PBEsol run on Si2Te3S in C2 finished: conduction-band effective mass = 0.46 m_0
HSE06 run on GeIn2S in I-42d finished: conduction-band effective mass = 0.05 m_0
r²SCAN run on GaAlSTe2 in Cc finished: conduction-band effective mass = 0.47 m_0
PBEsol run on Cd2SeTe in P-4m2 finished: conduction-band effective mass = 0.04 m_0
LDA+U run on C2MgO6Pb in R-3 (remark: doubtful) finished: conduction-band effective mass = 1.19 m_0
AM05 run on AlCa2O6Ta in Fm-3m finished: conduction-band effective mass = 0.73 m_0
r²SCAN run on CdCl6KRbSn in R3 finished: conduction-band effective mass = 0.43 m_0
r²SCAN+rVV10 run on CaMgK2I6 in Pm finished: conduction-band effective mass = 0.41 m_0